Crystal & Case & Method & Remark & Result \\
\hline
Ti–N bond scission by H$_{3}$PO$_{4}$(aq) in the TiF$_{3}$-NH$_{2}$ cluster model of an oxidized Ti nitride surface & 3 further explicit waters, etchant at 1 mol/L, a path on which the metal first binds the new group & PBE0-D3(BJ)/SMD//B3LYP-D4 & this method missed its lab check; the change with temperature is unreliable; the metal has fewer neighbors than in many solids, so may react far more easily than its film; the metal may hold too few waters; ωB97M-V's barriers on metals are below measured ones & log10 of the per-bond transition state theory rate in s⁻¹ at 80 °C in 1 M etchant 6.0; log10 of the per-bond transition state theory rate in s⁻¹ at 160 °C in 1 M etchant 7.2 \\
aqueous SiF$_{3}$-OSiH$_{3}$ + H$_{2}$O$_{2}$ reaction (Si–O cleaved, etchant O–O bond preserved, SiO$_{2}$ cluster model) & 3 further explicit waters, etchant at 1 mol/L, associative path & ωB97M-V/C-PCM//B3LYP-D4 & this method missed its lab check; the change with temperature is unreliable & log10 of the per-bond transition state theory rate in s⁻¹ at 80 °C in 1 M etchant 1.5 \\
GeH$_{2}$(GeH$_{3}$)-GeH$_{3}$ + HF reaction in water (Ge-Ge cleavage, Ge cluster model) & 6 further explicit waters, etchant at 1 mol/L, direct path with no adduct & LC-ωPBE-D3(BJ)/SMD//B3LYP-D4 & this method missed its lab check; the change with temperature is unreliable; ωB97M-V's barriers for Ge and SiGe are far above those from measured etch rates & log10 of the per-bond transition state theory rate in s⁻¹ at 80 °C in 1 M etchant -13.4 \\
wet chemical oxidation of the In-Sb bond in InSb (cluster model InCl$_{2}$(H$_{2}$O)-SbH$_{2}$) by aqueous H$_{2}$O$_{2}$ & 3 further explicit waters, etchant at 1 mol/L, multistep oxidation & PBE0-D3(BJ)/SMD//B3LYP-D4 & this method missed its lab check; the change with temperature is unreliable; the metal has fewer neighbors than in many solids, so may react far more easily than its film; the metal may hold too few waters; ωB97M-V's barriers on metals are below measured ones & log10 of the per-bond transition state theory rate in s⁻¹ at 80 °C in 1 M etchant -4.8 \\
the aqueous oxidation of the Ga-P bond of Ga(OH)2(H2O)-PH2 (a cluster model of GaP) by HO2⁻ & 3 further explicit waters, etchant at 1 mol/L, multistep oxidation & ωB97M-V/C-PCM//B3LYP-D4 & this method missed its lab check; the change with temperature is unreliable; probably too high, as this functional overestimates saddles with a long O-O bond; the metal has fewer neighbors than in many solids, so may react far more easily than its film; the metal may hold too few waters; ωB97M-V's barriers on metals are below measured ones & log10 of the per-bond transition state theory rate in s⁻¹ at 80 °C in 1 M etchant -5.0 \\
the aqueous cleavage of the Si-N bond of Si(CH2SiH3)(OH)2-NHSiH3 (a cluster model of SiCN) by OH⁻ with N(CH3)4⁺ & 3 further explicit waters, etchant at 1 mol/L, its parts already together, associative path & r2SCAN-D4/SMD//B3LYP-D4 & this method missed its lab check; the change with temperature is unreliable; ωB97M-V's Si-N barriers are far below those from measured etch rates & log10 of the reaction rate per bond in 1/s from the Eyring equation at 80 °C with the preassociated etchant complex at 1 M 2.9 \\
the aqueous cleavage of the Ge-Si bond of Ge(SiH3)(OH)F-SiH3 (a cluster model of SiGe) by HF & 3 further explicit waters, etchant at 1 mol/L, associative path & ωB97M-V/C-PCM//B3LYP-D4 & this method missed its lab check; the change with temperature is unreliable; ωB97M-V's barriers for Ge and SiGe are far above those from measured etch rates & log10 of the per-bond transition state theory rate in s⁻¹ at 80 °C in 1 M etchant -14.3 \\
the aqueous cleavage of the Cd-Te bond of Cd(OH)(H2O)2-TeH (a cluster model of CdTe) by HF & 3 further explicit waters, etchant at 1 mol/L, a path on which the metal first binds the new group & ωB97M-V/C-PCM//B3LYP-D4 & this method missed its lab check; the change with temperature is unreliable; the metal has fewer neighbors than in many solids, so may react far more easily than its film; the metal may hold too few waters; ωB97M-V's barriers on metals are below measured ones & log10 of the per-bond transition state theory rate in s⁻¹ at 80 °C in 1 M etchant 2.7 \\